Simulation summary

We ran SevenNet-0 (machine-learned potential) on tetragonal AuO2 (space group No. 136) (remark: doubtful: it includes the strain energy of another functional's geometry) and found that its total-energy difference E − E_Cmcm is -92.32 meV per atom.

We ran GGA-PBE on monoclinic Mg2Mn2Ni11In7 (space group No. 12) and found that its unit cell dimension a is 10.45 Å, its lattice parameter b is 8.584 Å, its cell parameter along the c axis is 9.065 Å and its angle β between the conventional lattice vectors a and c is 125.0 deg.